DFT results

Q: What does vdW-DF2 give for a neutral missing palladium atom (site 1 of 4) in Pd9Al2Bi (P4/mmm) (48-atom cell)?
A: The density of states within about 0.4 eV of the Fermi energy is 0.569 states/eV per atom.

Task: estimate the r²SCAN+D3(BJ) result for TiPt3S3TeSe4 (Cm).
Answer: density of states within about 0.4 eV of the Fermi energy 0.158 states/eV per atom and energy relative to the composition-weighted average of TiPt3S3Se5 and TiPt3S3Te5 in their Cm forms 0.489 meV/atom

Task: estimate the TM result for a neutral missing silicon atom in Au5AgSi (P4/mmm) (28-atom cell).
Answer: density of states within about 0.4 eV of the Fermi energy 0.294 states/eV per atom

Q: What does LDA give for a neutral missing carbon atom (site 3 of 6) in GeSiC3 (Cm) (30-atom cell)?
A: The density of states within about 0.4 eV of the Fermi energy is 0.139 states/eV per atom.

Task: estimate the rVV10 result for an arsenic-for-selenium substitution (site 3 of 4) in ordered Hf0.75Ti0.25Se2 (P2/m) (4.17% As).
Answer: density of states within about 0.4 eV of the Fermi energy 0.219 states/eV per atom

Task: estimate the HSEsol result for lanthanum aluminum germanide (P63/mmc) (remark: doubtful).
Answer: density of states within about 0.4 eV of the Fermi energy 0.269 states/eV per atom

Q: What does HSE06 give for the neutral helium interstitial in CaMg11Pd (P-1) (26-atom cell)?
A: The density of states within about 0.4 eV of the Fermi energy is 0.402 states/eV per atom.

Q: What does PBEsol give for a vanadium-for-zirconium substitution in Zr2PtGa2 (P4/mbm) (1 in 12)?
A: The density of states within about 0.4 eV of the Fermi energy is 0.470 states/eV per atom, the spin polarisation of the electronic states near the Fermi level is 3.03 % and the largest on-site spin moment is 1.192 μB.

Task: estimate the PBEsol result for Y2AlCoIr2 (C2/m).
Answer: density of states within about 0.4 eV of the Fermi energy 0.870 states/eV per atom and energy relative to the composition-weighted average of Y2AlCo3 and Y2AlIr3 in their R-3m forms -25.91 meV/atom

Q: What does HSE06 give for a cadmium-for-aluminum substitution (next to 2 Ag and 10 Al) in Ag5Al6 (C2/m) (1 in 18)?
A: The density of states within about 0.4 eV of the Fermi energy is 0.261 states/eV per atom.

Task: estimate the GFN1-xTB (tight binding) result for a neutral missing selenium atom (next to 2 Ti and 1 W) in W2TiMoSe8 (Pmm2) (24-atom cell) (remark: doubtful: it relaxed to a cell whose proportions differ from the given one's by over 8%).
Answer: density of states within about 0.4 eV of the Fermi energy 0.449 states/eV per atom

Task: estimate the optPBE-vdW result for W substituting for Au in beta-Ti3Au (Pm-3n) (25% W).
Answer: density of states within about 0.4 eV of the Fermi energy 1.365 states/eV per atom

Q: What does r²SCAN+SOC give for Si substituting for C (site 3 of 4) in HfTa5C6 (P4/mmm) (1 in 24)?
A: The density of states within about 0.4 eV of the Fermi energy is 0.291 states/eV per atom.

Q: What does HSE06 give for Sc4GeBiTe2 (P2/m)?
A: The density of states within about 0.4 eV of the Fermi energy is 0.297 states/eV per atom, the polycrystalline shear modulus in the Voigt-Reuss-Hill approximation is 43.00 GPa, the Hill-averaged Young's modulus is 107.0 GPa, the Poisson's ratio νH in the Hill approximation is 0.243, the polycrystalline longitudinal sound velocity is 4.588 km/s and the polycrystalline transverse sound velocity is 2.671 km/s.

Task: estimate the PBEsol result for a cobalt-for-nickel substitution in ordered Hf0.5Ti0.5Ni2 (F-43m) (1 in 16).
Answer: density of states within about 0.4 eV of the Fermi energy 1.099 states/eV per atom

Task: estimate the r²SCAN result for W substituting for Cu (site 2 of 2) in Cu3AsSe4 (I-42m) (1 in 12).
Answer: density of states within about 0.4 eV of the Fermi energy 0.381 states/eV per atom